DFT results

We ran r2SCAN on vacancy-mediated yttrium diffusion in Mo3Al (Pm-3n, cubic) (substituting for Mo, as a complex with a vacant Mo site) and found that its net atomic charge of Y from Bader analysis, lowest-energy state is 1.41 e, its m_Y, lowest-energy state is 0 μB, its ground-state relaxation volume is 4.2 Å^3, its closest Y-Al contact in the lowest-energy structure is 2.72 Å and its closest Y-Mo contact in the lowest-energy structure is 2.93 Å.
We ran r2SCAN on aluminum incorporated on the hafnium sublattice next to yttrium incorporated on the zirconium sublattice in HfZrO4 (Pc, monoclinic) (polar orthorhombic phase, Hf and Zr in alternate (001) planes, charge -2, atom: Y with 8 O at 2.13 to 3.04 Å, part of the defect) and found that its ground-state Bader charge of Y is 2.24 e.